Formula & Theory & Remark & per-path rate constant for adatom exchange with a surface atom at 25 °C [s⁻¹] & per-path rate constant for adatom exchange with a surface atom at 100 °C [s⁻¹] & per-path rate constant for adatom exchange with a surface atom at 250 °C [s⁻¹] & per-path rate constant for adatom exchange with a surface atom at 400 °C [s⁻¹] \\
\hline
single adatom of W on Mo(110) with one quarter of its top-layer sites taken by Pd & transition-state theory on r²SCAN+rVV10 & not checked against measurements; the added element's arrangement is assumed; the prefactor is assumed, and may be tenfold off & 0.00015 & 0.26 & 1200 & 130000 \\